ScFeAl5 (P4/mmm); r²SCAN; formation energy: -0.37 eV per atom
Li2PdPt (P-6m2), wavelength: 633, thickness: 10; r2SCAN, for the best-conducting or the mean polarisation; lowest plasmon resonance energy (max-conductivity or avg. polarization): 8.26 eV